crystal; system; functional; minimum La–Se interatomic distance in charge state +1 [angstrom]; displacement of La from the lattice site in charge state +1 [angstrom]
orthorhombic germanium(II) selenide; point defect La_Ge; DD-RSH-CAM; 2.97; 0.62